Computed values

Formula & Symmetry & Method & Result \\
\hline
LaEu2Rh & Cmcm & r2SCAN meta-GGA & PDOS(E_F) of lanthanum 5d orbitals per eV per atom of La 0.68; PDOS(E_F) of lanthanum 4f orbitals per eV per atom of La 0.042; PDOS(E_F) of europium 5d orbitals per eV per atom of Eu 0.43; PDOS(E_F) of europium 4f orbitals per eV per atom of Eu 0.17; PDOS(E_F) of rhodium 4d orbitals per eV per atom of Rh 0.14 \\
SrRh6P4 & P-6m2 & r2SCAN meta-GGA & ε″ (interband, 3 eV) 14; ε″ (interband, 5 eV) 8.4 \\
K2ZnSn & Cmcm & r²SCAN shifted to the HSE06 gap & static index of refraction (electronic only) 3.14; ε_inf 9.89; real part of the complex refractive index at 589 nm 4.53; static electronic birefringence 0.702; birefringence Δn at 589 nm 1.573; energy at which direct absorption first reaches 1 per micrometre 0.97 eV \\
K2ReF6 & P42/mnm & r²SCAN shifted to the HSE06 gap & static index of refraction (electronic only) 1.43; ε_inf 2.05; real part of the complex refractive index at 589 nm 1.44; static electronic birefringence 0.013; birefringence Δn at 589 nm 0.014; Abbe value 72 \\
BaNiS2 & P4/nmm & r2SCAN meta-GGA & ε″ (interband, 3 eV) 3.2; ε″ (interband, 5 eV) 6.3 \\
Sr2MnTaO6 & I4/mmm & r²SCAN+U & formation energy per atom -3.09 eV/atom \\
FrPbBiCl6 & P312 & r²SCAN+rVV10 shifted to the HSE06 gap & static index of refraction (electronic only) 1.82; ε_inf 3.33; real part of the complex refractive index at 589 nm 1.88; static electronic birefringence 0.012; birefringence Δn at 589 nm 0.015; Abbe value 22 \\
Hf4MnIn3 & P4/mmm & r2SCAN meta-GGA & closest Hf–Mn contact distance 2.88 angstrom; Hf–Hf nearest-neighbor distance 3.09 angstrom; In–In nearest-neighbor distance 3.09 angstrom \\